Computed values

Q: What does PBEsol give for a thin film exposing the (10-11) face of hafnium boride HfB2 (about 15 Å thick, with Zr for the outermost Hf)?
A: The density of states within about 0.2 eV of the Fermi energy is 0.187 states/eV per atom.

Q: What does r2SCAN give for intermetallic NiAg2Cu4 (#160)?
A: The density of states within about 0.2 eV of the Fermi energy is 0.437 states/eV per atom.

Task: estimate the PBEsol result for the (110) face of half-Heusler RuHfSb (13.2 Å film).
Answer: surface energy per unit area 1.62 J/m^2

Task: estimate the HISS result for Zr2N2Te (#164).
Answer: average volume per atom 16.5 Å3/atom

Task: estimate the MS-B86bl result for an Al_i× center in Al8PAs5Sb2 (#6) (48-atom cell) (remark: doubtful).
Answer: net spin magnetization integrated over the cell 0.244 Bohr magnetons and highest spin moment of any atom 0.008 Bohr magnetons

Q: What does SCAN+rVV10 give for the (010) face of ordered Rb0.5K0.5C (#62) (5.7 Å film)?
A: The E_vac − E_VBM is 3.45 eV.

Q: What does MACE-MPA-0 (machine-learned potential) give for the (010) surface of InAu2SnBi (C2/m) (4.4 Å film)?
A: The surface energy per unit area is 0.38 J/m^2.

Task: estimate the r2SCAN+D3(BJ) result for intermetallic Ag8In2Sn (#12).
Answer: formation energy -0.02 eV atom⁻¹

Task: estimate the PBEsol result for an ultrathin sheet of titanium zirconium molybdenum selenide Ti2ZrMoSe8.
Answer: electron work function 5.27 eV

Task: estimate the r2SCAN result for intermetallic Ti8FeCo7 (#65) (middle pair).
Answer: density of states within about 0.4 eV of the Fermi energy 0.573 states/eV per atom, DOS spin polarization near E_F 60.67 %, net spin magnetization integrated over the cell 12.32 Bohr magnetons, highest spin moment of any atom 1.435 Bohr magnetons and pair interaction energy (negative = attractive) 0.010 eV

Q: What does optB88-vdW give for the (10-11) face of calcium gold germanide Ca4Au2Ge (#166) (12.9 Å film)?
A: The computed E_gap is 0.00 eV.

Q: What does PBEsol give for the hafnium molybdenum nitride Hf3MoN4 (#12)?
A: The density of states within about 0.4 eV of the Fermi energy is 0.416 states/eV per atom.

Q: What does TM give for a V_La× center (3-fold site) in La8SiSb5 (#82) (28-atom cell)?
A: The density of states within about 0.4 eV of the Fermi energy is 0.803 states/eV per atom.

Q: What does r2SCAN give for the (11-20) face of Ga2In3P4Sb (#160) (4.1 Å film)?
A: The EA is 3.67 eV.

Task: estimate the r2SCAN result for a Hg_Ag center (14-fold site) in intermetallic Mg4Au2Ag3 (#164) (1 in 12).
Answer: length of lattice vector a 4.621 angstrom, c 8.702 angstrom, average bond length at the dopant site (14 nearest neighbors) 3.107 angstrom and per-atom volume change ΔV/V_0 0.802 %

Q: What does PBEsol give for a V_Ga× center in intermetallic CoGa4Al (#140) (24-atom cell, from the pure elements)?
A: The formation enthalpy is 0.84 eV.

Q: What does MS1 give for the (100) face of tetragonal SrCsCl3 (15.5 Å film)?
A: The computed lowest direct bandgap is 5.477 eV.

Task: estimate the HSE06 result for the (11-20) surface of Ba2CdZnO2S2 (P3m1) (10.2 Å film).
Answer: computed E_gap 3.36 eV

Task: estimate the LDA result for the (110) face of intermetallic BaCa2Au2 (#36) (8.3 Å film).
Answer: electron work function 2.76 eV

Task: estimate the HISS result for the (110) surface of Ti2MoAu (Fm-3m) (11.1 Å film).
Answer: computed E_gap 0.00 eV

Q: What does HSE06 give for the (11-20) surface of SrCuGe (P63/mmc) (6.2 Å film)?
A: The electron work function is 3.11 eV.

Q: What does Hartree-Fock give for Sb2ScAlO6 (#160)?
A: The average volume per atom is 13.5 Å3/atom.

Q: What does r2SCAN give for the (010) surface of Ti3Sn (Cmcm) (15.6 Å film)?
A: The nearest-neighbor distance averaged over all atoms is 2.803 angstrom, the vertical distance between the film's topmost and bottommost nuclei is 14.12 angstrom and the closest atom–atom distance is 2.712 angstrom.

Q: What does r2SCAN give for the (10-10) face of iron cobalt germanide Fe2Co3Ge (#164) (10.3 Å film)?
A: The density of states within about 0.2 eV of the Fermi energy is 0.396 states/eV per atom, the DOS spin polarization near E_F is -22.61 % and the highest spin moment of any atom is 3.099 Bohr magnetons.

Task: estimate the TM result for intermetallic Sr2Au3AgGa4 (#115).
Answer: density of states within about 0.4 eV of the Fermi energy 0.466 states/eV per atom

Task: estimate the r2SCAN result for Sn substituting for Hf in ScHfN2 (P4/mmm) (1 in 8) (remark: doubtful).
Answer: ΔE_sub 6.59 eV

Q: What does SevenNet-l3i5 (machine-learned potential) give for GaAlGe2O7 (#9)?
A: The average volume per atom is 12.2 Å3/atom.

Q: What does SOGGA give for a Hg_Au center (next to 2 In, 4 Mg and 3 Y) in intermetallic Mg2Y3Au3In (#8) (1 in 9)?
A: The density of states within about 0.4 eV of the Fermi energy is 0.635 states/eV per atom.

Task: estimate the PBEsol result for Hf substituting for Ti in Ti2VO5 (C2/c) (1 in 8) (remark: doubtful: it relaxed to a cell whose proportions differ from the given one's by over 8%).
Answer: ΔE_sub -0.57 eV

Q: What does SG4 give for a Ga_Au center (14-fold site) in intermetallic Ca3ScAu4 (#123) (1 in 16) (remark: doubtful: it includes the strain energy of another functional's geometry)?
A: The ΔE_sub is 0.55 eV.

Task: estimate the r2SCAN result for the (110) face of intermetallic MnIr4 (#87) (4.2 Å film) (remark: not the ground state).
Answer: computed E_gap 0.00 eV

Q: What does BEEF-vdW give for a Pd_Cu center (site 1 of 7) in intermetallic Ni5Cu7 (#156) (14.3% Pd) (remark: doubtful)?
A: The net spin magnetization integrated over the cell is 2.541 Bohr magnetons.